DFT results

## orthorhombic ordered Sn₀.₇₅Ge₀.₂₅ [Pmn2₁], temperature: 300, bands: hse06, doping: 18
Boltzmann transport in two models of scattering (r2SCAN's bands fitted to HSE06's, with spin-orbit coupling) results
two-signed Seebeck coefficient at 300 K: 0.0 μV/K

## monoclinic As₃CuLiP [P2₁]
HSE results
computed least direct gap: 1.20 eV